DFT results

monoclinic ZrO2 (P21/c), Mg on Zr's site, charge -2, no free-carrier scattering, 1e20 defects/cm³, 300 K, relaxation-time approximation / HSE06 (partly with r²SCAN force constants) + T-matrix and Boltzmann transport (remark: the same calculation in r2SCAN missed its lab check on dopants that give free carriers; the defect's scattering is probably a little low; the host's anharmonic force constants fit less well than usual) / mean free path below which phonons carry 50% of the heat: 22 nm
ZnInGaO4 (R3m), Fe_{Zn}, RTA at 300 K, ordered configuration, 1×10²⁰ cm⁻³ defects in the +1 charge state with 5 unpaired electrons each, without scattering by free carriers / HSE06 (partly with r²SCAN force constants) + T-matrix and Boltzmann transport (remark: the same calculation in r2SCAN missed its lab check on dopants that give free carriers; the defect's scattering is probably a little low; leaves out scattering by the defect's spin or reorientation; the real, disordered material conducts heat much less well) / mean free path below which phonons carry 50% of the heat: 160 nm